Simulation summary

Crystal & Space group & System & Method & Computed band gap [eV] \\
\hline
Pt2Se3Te & Pm & - & rev-vdW-DF2 & 0.00 \\
RhPd & - & (11-20)-oriented slab, thickness: approx. 10 Å & HSE06 & 0.00 \\